Calculated properties

1. Al(hfac)(CH3)2 adsorbed on Rh(100), hfac: hexafluoroacetylacetonate: optB88-vdW//rev-vdW-DF2 (remark: the same calculation in rev-vdW-DF2 missed its lab check on binding energies) harmonic free energy of adsorption at 10 Pa and 200 °C -1.04 eV, harmonic free energy of adsorption at 10 Pa and 300 °C -0.69 eV, harmonic free energy of adsorption at 10 Pa and 400 °C -0.34 eV
2. amorphous 1:4:1 indium-gallium-zinc oxide, O atom (bonded to 1 In, 1 Ga and 1 Zn; 3.40 Å from the defect) at an O vacancy (charge 0; the missing O was bonded to 1 In and 2 Ga; nearest metals Ga at 1.3 Å, In at 1.9 Å, Ga at 2.0 Å, Zn at 3.3 Å and Ga at 3.4 Å): HSE06 on r2SCAN geometries (remark: such values missed their lab check; a learned potential made the glass) oxygen-17 quadrupolar coupling C_Q 5.41 MHz
3. surface reaction SiBr3N(CH3)2(a) → N(CH3)2(a) + SiBr3(a) on ZrSi2(021) terminated by Si (cell with c < a < b): rev-vdW-DF2 (remark: not checked against measurements) reaction energy with each species adsorbed separately -1.39 eV
4. monoclinic zirconia, As-for-O substitution (As_O), O site in a shell of 4 Zr, mean radius 2.21 Å, charge states +4 and +3 with net moments of 1 μB and 0 μB respectively: HSE (remark: it has rearranged away from the named sites; one charge is never the lowest (negative U); such barriers missed their lab check, and real ones can be far lower) classical electron-capture energy barrier from the crossing of the configuration-coordinate curves, initial charge +4 2.28 eV, ΔE_b for e⁻ capture (Marcus), initial charge state +4 2.22 eV